We ran PBEsol on LuTi2TaO8 (space group I-4m2) and found that its lowest ω_opt(Γ) (< 0 if imaginary) is 103.8 cm⁻¹, its orientationally averaged electronic relative permittivity ε_r,∞ is 5.277, its average κ_L at 300 K is 3.117 W/mK, its κ_lat ⊥ c at 300 K is 2.952 W/mK, its c-axis κ_lat at 300 K is 3.446 W/mK and its Tr(κ_L)/3 at 300 K with zero isotopic mass variance is 3.119 W/mK.
When BaBi2S4 (space group R-3m) (on the lattice of SrBi2S4) is calculated with r2SCAN+rVV10, the lowest ω_opt(Γ) (< 0 if imaginary) is 31.63 cm⁻¹.